optB88-vdW run on orthorhombic Ta2Ir5Co (Amm2) (remark: doubtful: it includes the strain energy of another functional's geometry) finished: formation energy = -0.60 eV per atom
vdW-DF2 run on orthorhombic Ce2RhCuGe4 (Amm2) finished: density of states within about 0.2 eV of the Fermi level = 1.602 states/eV per atom, spin polarisation near the Fermi level = 63.53 %, largest spin moment on one atom = 0.589 μB
DFT-r2SCAN run on cubic MgCo6GaC2 (Fm-3m), -1.5% axial strain in the [111] direction finished: magnetic moment = 0.52 μB per atom
DFT-PBEsol run on orthorhombic Sc2MnRh3 (Cmmm) finished: formation energy = -0.70 eV per atom